Computed values

[PET-OMat-S (machine-learned potential)] orthorhombic WIr₂Rh in Cmcm, #63: incompressibility = 328 GPa
[PET-OMat-S (machine-learned potential)] PdSnBi2 in Cmmm: incompressibility = 49 GPa
[PET-OMat-S (machine-learned potential)] tetragonal Mg₂TaIn in P4/mmm, #123: incompressibility = 76 GPa
[GGA-PBEsol] cubic ordered CsK₀.₇₅Rb₀.₂₅Te in P-43m, #215: incompressibility = 12 GPa
[MACE-MPA-0 (machine-learned potential)] LiCdGaTe3 in Cm: incompressibility = 27 GPa
[GGA-PBEsol] monoclinic KAuP₂ in Cm, #8: incompressibility = 32 GPa
[GGA-PBEsol] cubic Mo₆PtAl in Pm-3, #200: incompressibility = 267 GPa
[GGA-PBEsol] monoclinic ordered Cs₁.₂₅K₀.₇₅S₀.₅Se₀.₅ in Cm, #8: incompressibility = 16 GPa